DFT results

Q: What does MACE-MPA-0 (machine-learned potential) give for Fe3As2O8 (P-1)?
A: The G_Hill is 26.62 GPa, the Hill-averaged Young's modulus is 69.75 GPa, the Poisson's ratio from the Hill-averaged bulk and shear moduli is 0.310, the aggregate compressional wave velocity VP is 4.750 km/s, the polycrystalline transverse sound velocity is 2.491 km/s and the θD^el is 350.4 K.

Task: estimate the HSE06@PBE result for monoclinic GeSi7 (Cm) ((010)-plane biaxial strain: -0.8%).
Answer: calculated lowest direct bandgap 1.478 eV

Q: What does WC give for monoclinic FeCoPdNi (P2/m) ((001)-plane biaxial strain: +1%)?
A: The average volume per atom is 12.1 Å^3/atom.

Q: What does r2SCAN+rVV10 give for trigonal Hf3SSe2Te3 (P3m1)?
A: The density of states within about 0.2 eV of the Fermi energy is 0.169 states/eV per atom.

Q: What does HSE06+D3(BJ) give for trigonal V3S3Se2Te (P3m1)?
A: The calculated energy gap is 0.00 eV.

Task: estimate the GGA-PBEsol result for rhombohedral Be2Zn3S5 (R3m) (remark: without LO-TO splitting).
Answer: highest optical phonon frequency at Γ 611 cm^-1

Q: What does MACE-MPA-0 (machine-learned potential) give for orthorhombic IrCo3 (Imm2) ((001)-plane biaxial strain: +0.8%)?
A: The strain energy per atom is 2.113 meV atom⁻¹ and the mean in-plane stress (negative in compression) is 3.472 GPa.

Task: estimate the optB88-vdW result for orthorhombic HfGa2 (Cmcm) (remark: doubtful: it includes the strain energy of another functional's geometry).
Answer: formation energy per atom -0.32 eV per atom

Q: What does TM give for monoclinic YbYO4 (Cm) (remark: 4f levels left out)?
A: The calculated lowest direct bandgap is 4.148 eV.

Task: estimate the WC result for Hf2N (P42/mnm).
Answer: density of states within about 0.2 eV of the Fermi energy 0.418 states/eV per atom

Task: estimate the HSE result for orthorhombic Fe7Pt (Pmmm).
Answer: softest optical mode frequency at q = 0 (negative if unstable) 77.99 cm^-1

Task: estimate the optPBE-vdW result for orthorhombic TaCoNiAl5 (Pmm2) (at the lattice parameters of TaNbNiAl5).
Answer: calculated energy gap 0.00 eV

Task: estimate the GGA-PBEsol result for LaAgInGa2 (Imm2).
Answer: density of states within about 0.2 eV of the Fermi energy 0.262 states/eV per atom

Task: estimate the HSE06+BSE result for rhombohedral Au3NbSe3Te (R3m).
Answer: median optical transition energy 4.355 eV

Q: What does GGA-PBEsol give for trigonal RaCrSeO6 (P312) (P = 6 GPa)?
A: The calculated energy gap is 0.00 eV.

Q: What does HSE give for CuGa4MnSe8 (R3m) (on the lattice of CuIn4MnSe8)?
A: The calculated energy gap is 0.00 eV.

Q: What does PET-OMat-S (machine-learned potential) give for Sc4CoPd2Zn (R-3m)?
A: The G_Hill is 37.23 GPa, the Hill-averaged Young's modulus is 99.19 GPa, the C11 is 151.3 GPa, the C12 is 78.04 GPa, the C13 is 67.24 GPa and the C33 is 158.5 GPa.

Q: What does PET-MAD-S 1.6 (machine-learned potential) give for Ba2SnTe3 (C2/c) (at 1.5 GPa)?
A: The average volume per atom is 38.7 Å^3/atom.

Q: What does rVV10 give for monoclinic C3H3BrN2O3 (P21/m) (P = 6 GPa)?
A: The average volume per atom is 9.5 Å^3/atom.

Q: What does r²SCAN give for YSc4N5 (R-3m) (+2% uniaxial strain along [1-100], other dimensions held)?
A: The calculated energy gap is 0.33 eV.

Task: estimate the PET-OMAD-S (machine-learned potential) result for monoclinic Bi3SbTe3 (P21/m).
Answer: softest optical mode frequency at q = 0 (negative if unstable) -37.83 cm^-1

Task: estimate the AM05 result for Sc2S2Te (Immm) (+3% biaxial strain in the (001) plane).
Answer: hole eff. mass (directional harmonic avg.) 0.279 mₑ, strain energy per atom 16.62 meV atom⁻¹ and mean in-plane stress (negative in compression) 3.533 GPa

Task: estimate the PBEsol+SOC result for cubic Cs2KVBr6 (Fm-3m) (FM ordering) (remark: doubtful: the average over energy may be far from the value at the Fermi level itself, and can even change the other way).
Answer: density of states within about 0.4 eV of the Fermi energy 0.412 states/eV per atom

Task: estimate the r²SCAN result for HgPb2Sn2Te5 (R3m).
Answer: density of states within about 0.2 eV of the Fermi energy 0.185 states/eV per atom